Relaxed structures from a DFT study of the Ga vacancy at the P core of the 30° Shockley partial in GaP (F-43m)

They can include metastable forms and reference structures, such as a clean host or a free molecule. Learned potentials proposed many of the starting structures, and made any amorphous part.

The defect in the dipole's cell (Ga287P288, charge -2, net moment 1 μB), relaxed in r2SCAN:
575
Lattice="20.6184 -18.908 0.9328 19.5518 18.908 -0.8187 0 0 15.4207" pbc="T T T"
P 12.013 9.046 -0.343
Ga 27.618 9.837 -0.278
P 16.527 5.896 -0.175
Ga 25.437 6.674 -0.197
P 18.736 9.032 -0.155
P 25.408 9.028 -0.201
Ga 14.256 9.824 -0.222
P 14.286 12.192 -0.197
P 21.062 2.741 -0.067
Ga 16.579 3.537 -0.111
Ga 23.279 3.529 -0.091
P 23.219 5.887 -0.144
Ga 18.757 6.673 -0.143
Ga 20.964 9.814 -0.149
P 20.969 12.17 -0.114
Ga 16.53 12.972 -0.123
Ga 23.192 12.957 -0.14
P 23.218 15.306 -0.067
Ga 14.587 0.398 0.048
Ga 21.167 0.383 0.043
P 16.598 15.333 -0.039
Ga 18.845 16.133 -0.011
P 12.43 -0.427 0.128
Ga 25.822 -2.746 0.23
Ga 12.461 -2.791 0.257
P 28.167 -6.669 0.389
Ga 10.304 -6.04 0.438
P 10.322 -3.731 0.433
P 30.425 -3.445 0.388
Ga 30.406 -5.833 0.481
P 8.063 -6.735 0.568
Ga 5.881 -2.814 0.656
Ga 32.696 -2.699 0.828
P 6.079 -0.499 0.816
Ga 3.929 0.383 1.015
P 39.657 -0.408 1.073
Ga 37.456 0.396 1.123
P 32.871 -0.353 1.231
P 4.128 2.746 1.197
P 9.004 -0.534 1.414
Ga 6.439 3.439 1.385
Ga 33.168 3.604 1.442
P 6.409 5.852 1.351
P 33.202 5.954 1.475
Ga 8.639 6.658 1.515
P 10.946 2.716 1.65
P 30.954 2.887 1.609
Ga 28.757 6.733 1.609
P 28.74 9.076 1.627
Ga 10.892 9.863 1.56
Ga 13.169 3.523 1.733
P 13.154 5.894 1.66
P 26.557 5.902 1.723
Ga 15.388 6.675 1.738
P 15.383 9.041 1.718
Ga 24.298 9.817 1.737
P 17.712 2.747 1.839
P 24.401 2.747 1.839
Ga 19.935 3.529 1.849
Ga 26.611 3.54 1.776
P 19.879 5.887 1.793
Ga 22.103 6.671 1.784
P 22.077 9.028 1.774
Ga 17.618 9.821 1.77
P 17.638 12.183 1.806
P 24.295 12.167 1.769
Ga 19.871 12.972 1.825
P 28.885 -0.389 1.881
Ga 11.131 0.363 1.933
Ga 24.527 0.388 1.936
P 19.928 15.33 1.906
Ga 22.162 16.135 1.897
P 15.626 -0.396 2.023
P 22.314 -0.404 1.971
Ga 17.837 0.391 1.986
P 18.024 -16.142 2.126
Ga 20.256 -15.354 2.103
P 20.226 -3.545 2.103
Ga 15.754 -2.754 2.121
Ga 22.45 -2.762 2.108
P 20.307 -12.989 2.172
Ga 15.867 -12.182 2.222
Ga 22.547 -12.212 2.193
P 15.867 -9.825 2.241
P 22.556 -9.843 2.209
Ga 18.089 -9.045 2.203
P 18.063 -6.686 2.182
P 24.777 -6.692 2.222
Ga 20.287 -5.905 2.171
P 13.55 -3.551 2.202
P 26.97 -3.534 2.198
Ga 9.12 -2.782 2.233
Ga 29.203 -2.708 2.239
Ga 30.941 0.628 2.24
Ga 24.793 -9.059 2.254
Ga 13.599 -5.909 2.251
Ga 27.013 -5.897 2.291
P 29.281 -9.861 2.394
Ga 11.413 -9.064 2.364
P 11.394 -6.717 2.385
P 31.533 -6.661 2.443
Ga 6.952 -5.928 2.51
P 6.944 -3.596 2.577
Ga 33.786 -5.907 2.653
P 33.841 -3.545 2.736
Ga 36.11 -2.774 2.829
P 2.77 -0.413 2.894
Ga 0.578 0.396 2.921
P 36.344 -0.415 3.031
Ga 34.151 0.364 3.127
P 7.538 2.548 3.272
P 34.254 2.755 3.326
Ga 32.097 6.725 3.421
Ga 9.668 3.477 3.485
Ga 29.886 3.697 3.547
P 9.791 5.871 3.467
P 29.858 6.02 3.536
P 12.022 9.062 3.514
Ga 12.01 6.683 3.563
Ga 14.259 9.838 3.634
Ga 27.629 9.844 3.573
P 14.328 2.746 3.699
P 27.725 2.758 3.696
Ga 16.564 3.525 3.746
P 16.519 5.888 3.681
P 23.226 5.89 3.709
Ga 18.751 6.67 3.713
Ga 25.444 6.684 3.656
P 18.737 9.031 3.7
P 25.415 9.039 3.653
Ga 20.965 9.82 3.705
P 14.282 12.205 3.662
P 20.979 12.179 3.74
Ga 16.524 12.977 3.735
Ga 23.204 12.981 3.711
Ga 27.799 0.375 3.825
P 21.068 2.743 3.785
Ga 23.282 3.531 3.761
P 16.581 15.337 3.826
P 23.261 15.332 3.791
Ga 18.824 16.135 3.846
P 18.99 -0.402 3.903
P 25.601 -0.404 3.902
Ga 14.408 0.392 3.903
Ga 21.197 0.386 3.888
P 21.356 -16.142 4.022
P 16.888 -3.546 4.044
Ga 19.101 -2.76 4.019
P 12.155 -0.406 3.98
Ga 16.913 -15.35 4.068
Ga 23.616 -15.373 4.053
P 16.967 -12.984 4.133
P 23.66 -12.997 4.118
Ga 19.194 -12.2 4.105
P 19.202 -9.835 4.128
Ga 21.433 -9.055 4.13
P 21.41 -6.691 4.107
Ga 16.945 -5.904 4.109
Ga 23.642 -5.91 4.134
P 23.583 -3.55 4.059
Ga 12.395 -2.753 4.109
Ga 25.813 -2.755 4.092
Ga 25.909 -12.214 4.182
P 25.92 -9.837 4.194
Ga 14.756 -9.046 4.178
P 14.731 -6.692 4.162
P 28.171 -6.662 4.244
P 30.441 -3.44 4.239
P 12.544 -9.841 4.258
Ga 28.162 -9.045 4.296
Ga 10.239 -5.864 4.287
Ga 30.412 -5.829 4.334
P 10.174 -3.474 4.262
P 8.053 -6.716 4.417
P 6.201 -0.331 4.502
Ga 5.907 -2.653 4.554
Ga 32.733 -2.73 4.67
Ga 31.009 0.625 4.722
Ga 4.011 0.366 4.807
P 39.593 -0.404 4.935
Ga 37.395 0.398 5.003
P 4.125 2.758 5.034
Ga 6.413 3.553 5.036
P 33.061 -0.409 5.075
P 6.396 5.923 5.197
Ga 33.189 3.609 5.276
P 33.211 5.956 5.328
Ga 8.642 6.675 5.349
P 30.99 2.87 5.424
Ga 10.893 9.87 5.415
P 10.926 2.692 5.491
P 13.146 5.881 5.518
Ga 28.754 6.739 5.487
P 28.739 9.081 5.488
Ga 13.163 3.507 5.597
Ga 26.603 3.544 5.612
P 19.88 5.887 5.645
P 26.554 5.905 5.577
Ga 15.383 6.669 5.594
Ga 22.104 6.67 5.636
P 15.381 9.035 5.571
P 22.076 9.027 5.628
Ga 17.617 9.818 5.624
Ga 24.297 9.813 5.591
P 24.288 12.164 5.625
P 29.062 -0.339 5.727
P 17.717 2.747 5.688
P 24.395 2.747 5.695
Ga 19.939 3.528 5.701
P 17.638 12.179 5.657
Ga 19.87 12.972 5.674
Ga 22.151 16.145 5.723
P 15.638 -0.401 5.802
P 22.294 -0.407 5.84
Ga 17.847 0.389 5.798
Ga 24.497 0.387 5.816
P 19.922 15.331 5.754
P 18.006 -16.14 5.984
Ga 20.24 -15.349 5.954
P 20.302 -12.984 6.026
Ga 22.541 -12.202 6.038
P 18.063 -6.686 6.04
Ga 20.286 -5.906 6.028
P 13.553 -3.559 6.012
P 20.223 -3.546 5.962
Ga 15.756 -2.758 5.954
Ga 22.446 -2.763 5.966
Ga 11.128 0.377 6.006
Ga 15.873 -12.18 6.075
P 15.87 -9.823 6.098
P 22.555 -9.834 6.062
Ga 24.794 -9.05 6.108
Ga 18.092 -9.045 6.059
P 24.784 -6.682 6.077
Ga 13.603 -5.916 6.086
Ga 27.023 -5.884 6.145
P 26.992 -3.516 6.051
Ga 29.233 -2.675 6.088
Ga 11.413 -9.066 6.181
P 11.394 -6.717 6.162
P 29.283 -9.849 6.252
P 31.531 -6.656 6.302
Ga 9.139 -2.864 6.335
Ga 6.945 -5.947 6.364
P 6.933 -3.608 6.431
Ga 33.782 -5.903 6.519
P 33.829 -3.539 6.616
Ga 6.998 0.381 6.594
Ga 36.092 -2.762 6.696
P 2.744 -0.396 6.674
Ga 0.56 0.404 6.743
P 36.274 -0.398 6.928
P 9.111 -0.578 7.029
Ga 34.064 0.422 7.049
P 7.449 2.72 7.032
P 34.24 2.788 7.193
Ga 9.729 3.449 7.34
P 9.76 5.845 7.318
Ga 32.091 6.728 7.272
Ga 29.894 3.591 7.382
P 29.875 5.948 7.381
Ga 11.997 6.664 7.415
P 12.012 9.047 7.368
Ga 27.619 9.835 7.427
P 14.364 2.745 7.55
P 27.708 2.773 7.542
P 16.529 5.897 7.535
Ga 25.437 6.673 7.513
P 25.409 9.028 7.507
Ga 14.255 9.824 7.487
P 14.284 12.192 7.514
Ga 27.875 0.421 7.619
P 21.063 2.741 7.641
Ga 16.585 3.538 7.597
Ga 23.28 3.529 7.618
P 23.219 5.887 7.565
Ga 18.759 6.675 7.567
P 18.738 9.034 7.555
Ga 20.965 9.818 7.56
P 20.969 12.176 7.595
Ga 16.527 12.972 7.587
Ga 23.191 12.967 7.564
P 23.211 15.322 7.638
P 25.66 -0.392 7.73
Ga 14.602 0.397 7.743
Ga 21.166 0.382 7.749
P 16.591 15.333 7.673
Ga 18.834 16.136 7.698
P 12.447 -0.438 7.809
P 18.951 -0.401 7.76
P 21.348 -16.136 7.869
Ga 23.602 -15.35 7.869
Ga 16.911 -15.345 7.93
P 16.873 -3.543 7.896
P 23.591 -3.543 7.912
Ga 19.09 -2.758 7.874
Ga 25.823 -2.746 7.94
P 16.966 -12.98 7.991
P 23.65 -12.982 7.969
Ga 19.193 -12.198 7.961
Ga 25.895 -12.2 8.037
P 19.204 -9.834 7.984
Ga 21.435 -9.053 7.987
Ga 14.747 -9.047 8.032
P 14.718 -6.689 8.015
P 21.414 -6.689 7.963
Ga 16.936 -5.902 7.963
Ga 23.646 -5.905 7.989
Ga 12.477 -2.801 7.961
P 12.526 -9.825 8.107
P 25.915 -9.827 8.056
P 28.167 -6.662 8.103
Ga 10.309 -6.051 8.138
P 10.333 -3.739 8.123
P 30.426 -3.443 8.1
Ga 28.159 -9.043 8.152
Ga 30.408 -5.83 8.193
P 8.064 -6.735 8.265
Ga 5.865 -2.777 8.382
Ga 32.697 -2.698 8.539
P 5.904 -0.406 8.523
Ga 3.757 0.414 8.654
P 39.633 -0.405 8.785
Ga 37.438 0.397 8.839
P 32.876 -0.352 8.944
P 4.062 2.768 8.885
Ga 6.341 3.53 8.941
P 6.385 5.901 9.047
Ga 33.169 3.604 9.153
P 33.202 5.954 9.184
Ga 8.638 6.657 9.212
P 9.199 -0.599 9.294
P 10.978 2.699 9.332
P 30.955 2.886 9.32
Ga 28.759 6.727 9.316
P 28.743 9.069 9.33
Ga 10.891 9.86 9.27
Ga 13.201 3.527 9.44
P 13.156 5.892 9.368
P 26.557 5.899 9.431
Ga 15.392 6.676 9.448
P 15.383 9.04 9.428
Ga 24.3 9.814 9.444
P 17.718 2.747 9.548
P 24.4 2.746 9.549
Ga 26.611 3.538 9.486
P 19.881 5.888 9.502
Ga 22.104 6.671 9.493
P 22.078 9.029 9.483
Ga 17.618 9.821 9.48
P 17.636 12.183 9.516
P 24.294 12.167 9.473
Ga 19.868 12.971 9.534
P 28.887 -0.388 9.593
Ga 24.525 0.387 9.646
Ga 19.94 3.529 9.558
P 19.919 15.331 9.616
Ga 22.15 16.131 9.597
P 15.642 -0.4 9.722
P 22.312 -0.405 9.68
Ga 11.291 0.372 9.67
Ga 17.849 0.39 9.69
P 18.014 -16.14 9.837
Ga 20.244 -15.347 9.808
P 20.224 -3.545 9.812
Ga 15.768 -2.759 9.827
Ga 22.449 -2.762 9.818
P 20.301 -12.983 9.883
Ga 15.868 -12.182 9.933
Ga 22.537 -12.202 9.898
P 22.551 -9.836 9.922
Ga 18.09 -9.046 9.913
P 18.062 -6.686 9.892
P 24.775 -6.686 9.937
Ga 20.287 -5.905 9.881
P 13.567 -3.563 9.903
P 26.97 -3.532 9.91
P 15.867 -9.825 9.951
Ga 24.787 -9.05 9.97
Ga 13.609 -5.921 9.956
Ga 27.012 -5.894 10.003
Ga 9.183 -2.889 9.978
Ga 29.203 -2.707 9.951
Ga 30.944 0.628 9.953
P 29.278 -9.863 10.106
Ga 11.419 -9.08 10.067
P 11.405 -6.735 10.08
P 31.532 -6.664 10.155
Ga 6.958 -5.958 10.209
P 6.97 -3.612 10.255
Ga 7.205 0.39 10.32
Ga 33.785 -5.909 10.365
P 33.84 -3.546 10.449
Ga 36.108 -2.774 10.543
P 2.727 -0.41 10.592
Ga 0.538 0.4 10.64
P 36.346 -0.416 10.754
Ga 34.153 0.364 10.846
P 7.499 2.705 10.869
P 34.253 2.757 11.04
Ga 32.098 6.723 11.133
Ga 9.778 3.436 11.194
P 9.772 5.834 11.173
P 29.857 6.019 11.247
P 12.013 9.045 11.224
Ga 29.886 3.696 11.258
Ga 12.006 6.661 11.272
Ga 14.254 9.828 11.344
Ga 27.633 9.826 11.277
P 14.345 2.743 11.409
P 27.725 2.758 11.407
P 16.524 5.889 11.391
P 23.225 5.888 11.419
Ga 18.755 6.672 11.423
Ga 25.443 6.68 11.365
P 18.738 9.032 11.409
P 25.415 9.035 11.361
Ga 20.967 9.819 11.416
P 14.279 12.198 11.372
P 20.98 12.18 11.449
Ga 16.523 12.973 11.447
Ga 23.208 12.969 11.42
Ga 27.798 0.375 11.535
P 21.068 2.743 11.496
Ga 16.578 3.528 11.456
Ga 23.282 3.53 11.471
P 16.581 15.335 11.538
P 23.259 15.33 11.49
P 18.99 -0.402 11.616
P 25.599 -0.403 11.613
Ga 14.469 0.389 11.621
Ga 21.197 0.386 11.599
Ga 18.825 16.133 11.561
P 21.34 -16.139 11.733
Ga 19.103 -2.76 11.731
P 12.24 -0.424 11.703
Ga 23.587 -15.351 11.753
Ga 16.913 -15.349 11.784
P 16.966 -12.983 11.847
P 23.647 -12.986 11.832
Ga 19.192 -12.2 11.82
P 19.2 -9.835 11.841
Ga 21.431 -9.055 11.846
P 21.408 -6.691 11.821
Ga 16.947 -5.905 11.821
Ga 23.64 -5.909 11.849
P 16.891 -3.547 11.757
P 23.581 -3.549 11.771
Ga 12.437 -2.777 11.82
Ga 25.811 -2.754 11.804
Ga 25.894 -12.212 11.901
P 25.917 -9.837 11.909
Ga 14.757 -9.049 11.89
P 14.732 -6.694 11.875
P 12.544 -9.843 11.97
Ga 28.16 -9.048 12.009
P 28.17 -6.666 11.956
Ga 10.265 -5.92 11.995
Ga 30.411 -5.832 12.045
P 10.23 -3.543 11.978
P 30.44 -3.442 11.951
P 8.064 -6.736 12.117
Ga 5.941 -2.791 12.234
P 6.176 -0.428 12.308
Ga 32.732 -2.731 12.382
Ga 31.009 0.625 12.435
Ga 3.948 0.385 12.479
P 39.607 -0.408 12.671
Ga 37.403 0.397 12.729
P 4.103 2.751 12.733
P 33.059 -0.41 12.789
Ga 6.37 3.508 12.821
P 6.4 5.886 12.895
Ga 33.188 3.61 12.989
P 33.209 5.958 13.042
P 30.989 2.871 13.136
Ga 8.646 6.654 13.069
Ga 10.891 9.861 13.126
P 10.944 2.674 13.214
P 13.147 5.878 13.229
Ga 28.753 6.739 13.199
P 28.739 9.08 13.201
Ga 13.182 3.506 13.306
Ga 26.603 3.544 13.323
P 26.553 5.905 13.288
Ga 15.385 6.668 13.303
Ga 22.104 6.668 13.346
P 15.381 9.035 13.281
P 22.075 9.024 13.338
Ga 17.618 9.818 13.334
Ga 24.296 9.805 13.301
P 24.288 12.155 13.335
P 29.061 -0.339 13.437
P 17.718 2.747 13.402
P 24.394 2.747 13.406
Ga 19.94 3.528 13.413
P 19.881 5.886 13.356
P 17.642 12.18 13.367
Ga 19.876 12.972 13.386
Ga 22.173 16.138 13.444
P 15.651 -0.402 13.535
Ga 17.856 0.39 13.519
Ga 24.496 0.388 13.527
P 19.937 15.333 13.462
P 22.292 -0.406 13.553
P 18.01 -16.141 13.699
Ga 20.245 -15.352 13.677
P 20.302 -12.987 13.742
Ga 20.284 -5.905 13.741
P 13.562 -3.562 13.74
P 20.222 -3.546 13.676
Ga 15.764 -2.759 13.672
Ga 22.444 -2.762 13.679
Ga 11.181 0.351 13.693
Ga 15.872 -12.179 13.789
Ga 22.54 -12.207 13.765
P 15.867 -9.822 13.812
P 22.555 -9.838 13.778
Ga 24.795 -9.058 13.829
Ga 18.089 -9.044 13.773
P 18.06 -6.685 13.754
P 24.784 -6.687 13.791
Ga 13.607 -5.918 13.802
P 26.991 -3.517 13.761
Ga 29.231 -2.676 13.798
Ga 11.416 -9.073 13.898
P 11.4 -6.728 13.888
Ga 27.022 -5.886 13.856
P 29.28 -9.866 13.959
P 31.529 -6.663 14.011
Ga 9.17 -2.925 14.012
Ga 6.956 -5.988 14.07
P 6.961 -3.658 14.133
Ga 33.781 -5.907 14.229
P 33.829 -3.543 14.326
Ga 7.115 0.375 14.347
Ga 36.093 -2.764 14.409
P 2.84 -0.408 14.421
Ga 0.62 0.393 14.47
P 9.193 -0.643 14.606
P 36.275 -0.401 14.644
Ga 34.065 0.423 14.762
P 7.469 2.704 14.769
P 34.241 2.788 14.904
P 9.763 5.841 15.033
Ga 32.089 6.731 14.987
Ga 9.751 3.443 15.073
Ga 29.893 3.593 15.093
P 29.872 5.951 15.094
Ga 11.998 6.663 15.13
Ga 27.874 0.421 15.329
P 14.356 2.746 15.269
P 27.707 2.774 15.252
P 25.659 -0.392 15.44
P 18.952 -0.4 15.48
P 21.371 -16.145 15.586
Ga 23.629 -15.375 15.626
Ga 16.913 -15.346 15.644
P 16.872 -3.541 15.616
P 23.591 -3.544 15.622
Ga 19.089 -2.757 15.588
P 16.966 -12.981 15.704
P 23.664 -13.003 15.686
Ga 19.194 -12.199 15.677
P 19.204 -9.835 15.696
Ga 21.435 -9.054 15.701
Ga 14.745 -9.044 15.747
P 14.715 -6.686 15.734
P 21.414 -6.69 15.674
Ga 16.934 -5.901 15.678
Ga 23.646 -5.906 15.7
Ga 25.916 -12.241 15.771
P 25.923 -9.856 15.765
P 12.523 -9.822 15.828
Ga 28.16 -9.052 15.863
